First-principles data

According to r2SCAN+rVV10, wurtzite-type Al$_{0.75}$Sc$_{0.25}$N with gallium substituted on 8.33% of the cation sites (stress-free, one quasi-random Al32Sc12Ga4N48 cell) has an effective coordination number of N of 3.8 and a mean bond length of N of 1.934 Å.
According to r2SCAN+rVV10, layered hexagonal (held flat) GaN with Ca on 25% of the cation sites and Hf on 25% of the cation sites (stress-free, one quasi-random Ga24Ca12Hf12N48 cell) has an effective coordination number of N of 3.7 and a mean bond length of N of 2.071 Å.
According to r2SCAN+rVV10, layered hexagonal (held flat) Al0.67Sc0.33N with Ti on 12.5% of the cation sites and compensating vacancies on 4.17% of the cation sites (stress-free, one quasi-random Al24Sc16Ti6N48 cell) has an effective coordination number of N of 4.4 and a mean bond length of N of 2.016 Å.